Crystal; Space group; System; Functional; Result; experiment
Si₇B₆O₂₃; Ima2; -; r2SCAN; crystal density 1.22 g cm⁻³; -
BaHg2Sn2; I4/mmm; -; r2SCAN; "crystal density 8.56 g cm⁻³; decomposition energy (negative if stable) 14 meV atom⁻¹; cohesive energy per atom 2.35 eV/atom; DOS at EF 0.22 per eV per atom"; -
GdTiNbN₄; Amm2; -; r2SCAN; "crystal density 7.27 g cm⁻³; cohesive energy per atom 6.42 eV/atom; DOS at EF 0.03 per eV per atom"; -
YNiO3; R-3; -; r²SCAN+U; "crystal density 6.18 g cm⁻³; decomposition energy (negative if stable) 47 meV atom⁻¹"; -
RbLaTe₄; P4/nbm; -; r2SCAN; "crystal density 5.31 g cm⁻³; decomposition energy (negative if stable) -10 meV atom⁻¹; cohesive energy per atom 3.49 eV/atom"; -
Sr₂Bi₂Ti₂OF₂; I4/mmm; -; r2SCAN; "crystal density 6.72 g cm⁻³; decomposition energy (negative if stable) -24 meV atom⁻¹; cohesive energy per atom 4.82 eV/atom; DOS at EF 0.06 per eV per atom"; -
CaH(NH2); P212121; -; r2SCAN; "crystal density 1.72 g cm⁻³; decomposition energy (negative if stable) 51 meV atom⁻¹; cohesive energy per atom 3.40 eV/atom"; -
berndtite (SnS₂); P3̄m1; -; r²SCAN+rVV10; "crystal density 4.39 g cm⁻³; decomposition energy (negative if stable) -86 meV atom⁻¹; cohesive energy per atom 3.73 eV/atom"; density = 4.5 g/cm³ (hexagonal), cohesive energy = 3.49 eV per atom (heats of formation)
Lu₂Th₃C; R3̄m; -; r2SCAN; "crystal density 11.20 g cm⁻³; decomposition energy (negative if stable) 31 meV atom⁻¹; cohesive energy per atom 5.89 eV/atom; DOS at EF 0.91 per eV per atom"; -
Ba4Mo13O14N7; P4/mmm; no spin; r2SCAN; "crystal density 7.49 g cm⁻³; cohesive energy per atom 5.80 eV/atom; DOS at EF 0.394 per eV per atom"; -
Sr₂Mn₃NiAs₄; C2/m; -; r2SCAN; "crystal density 5.28 g cm⁻³; decomposition energy (negative if stable) 71 meV atom⁻¹; cohesive energy per atom 3.75 eV/atom; DOS at EF 0.26 per eV per atom"; -
RbCrS₂; R3̄m; -; r2SCAN; "crystal density 3.87 g cm⁻³; decomposition energy (negative if stable) -22 meV atom⁻¹; cohesive energy per atom 3.75 eV/atom"; -
NaFeO₂; I4̄2d; -; r²SCAN+U; "crystal density 3.42 g cm⁻³; decomposition energy (negative if stable) 14 meV atom⁻¹"; NaFeO2 (phase not stated): density = 4.05 g/cm³
CsCaI2Cl; P4/mmm; -; r²SCAN+rVV10; "crystal density 3.79 g cm⁻³; decomposition energy (negative if stable) 28 meV atom⁻¹; cohesive energy per atom 3.55 eV/atom"; -
Zr₂Cu; Fddd; -; r2SCAN; "crystal density 7.14 g cm⁻³; decomposition energy (negative if stable) 18 meV atom⁻¹; cohesive energy per atom 5.20 eV/atom; DOS at EF 1.15 per eV per atom"; -
TiSbI₃Cl₄; P3̄; -; r²SCAN+D4; "crystal density 3.44 g cm⁻³; decomposition energy (negative if stable) 15 meV atom⁻¹"; -
Mn₃Fe₅Co₈; R3̄m; -; r2SCAN; "crystal density 8.27 g cm⁻³; decomposition energy (negative if stable) -2 meV atom⁻¹; cohesive energy per atom 4.65 eV/atom; DOS at EF 0.16 per eV per atom"; -
CuVS₂; P6₃mc; -; r2SCAN; "crystal density 4.83 g cm⁻³; decomposition energy (negative if stable) 100 meV atom⁻¹; cohesive energy per atom 4.45 eV/atom"; -
NaSmTe₂; Fd3̄m; -; PBE; "crystal density 5.39 g cm⁻³; decomposition energy (negative if stable) -77 meV atom⁻¹"; -
Ni₄CuB₄; Immm; -; PBE; "crystal density 7.31 g cm⁻³; decomposition energy (negative if stable) 36 meV atom⁻¹; cohesive energy per atom 5.47 eV/atom; DOS at EF 0.37 per eV per atom"; -
LaCo₂Ge₂; I4/mmm; -; PBE; "crystal density 7.70 g cm⁻³; decomposition energy (negative if stable) -39 meV atom⁻¹; cohesive energy per atom 4.93 eV/atom; DOS at EF 0.73 per eV per atom"; -
Tl₂SBr₆; Fm3̄m; -; r²SCAN+rVV10; "crystal density 5.84 g cm⁻³; decomposition energy (negative if stable) 68 meV atom⁻¹; cohesive energy per atom 2.30 eV/atom"; -
Ca₂Ti₅O₁₂; C2/m; -; r2SCAN; "crystal density 3.55 g cm⁻³; cohesive energy per atom 6.59 eV/atom"; -
PbSe; R3̄; -; r²SCAN+rVV10; "crystal density 7.56 g cm⁻³; decomposition energy (negative if stable) 121 meV atom⁻¹; cohesive energy per atom 3.45 eV/atom"; "PbSe (Fm-3m): cohesive energy = 523 kJ/mol (heats of formation); PbSe (NaCl type, Fm-3m): density = 8.274 g/cm³ (300 K)"
Na₂FeO₃; P3̄m1; -; r²SCAN+U; "crystal density 3.69 g cm⁻³; DOS at EF 0.286 per eV per atom"; -
CuCoF₆; P1̄; -; r²SCAN+U; "crystal density 4.27 g cm⁻³; decomposition energy (negative if stable) 1 meV atom⁻¹"; -
In₂PbP₂; P6₃/mmc; -; r2SCAN; "crystal density 6.38 g cm⁻³; decomposition energy (negative if stable) 124 meV atom⁻¹; cohesive energy per atom 3.06 eV/atom; DOS at EF 0.07 per eV per atom"; -
Cs2Fe2O(AsO4)2; P-3m1; -; r²SCAN+U; crystal density 4.51 g cm⁻³; -
Ag₂IrCl₆; R3̄; -; r²SCAN+rVV10; "crystal density 5.29 g cm⁻³; decomposition energy (negative if stable) -5 meV atom⁻¹; cohesive energy per atom 3.12 eV/atom; DOS at EF 0.55 per eV per atom"; -
La₂CdO₂Se₂; P4₂/nmc; -; PBE; "crystal density 6.09 g cm⁻³; decomposition energy (negative if stable) 2 meV atom⁻¹; cohesive energy per atom 5.35 eV/atom"; density = 6.239 g/cm³ (tetragonal, calculated from lattice parameters)
HgWSe₂; P6̄m2; -; r²SCAN+rVV10; "crystal density 9.99 g cm⁻³; cohesive energy per atom 4.07 eV/atom"; -
YIr₂BeB; Fdd2; -; PBE; "crystal density 10.67 g cm⁻³; cohesive energy per atom 6.46 eV/atom; DOS at EF 0.21 per eV per atom"; -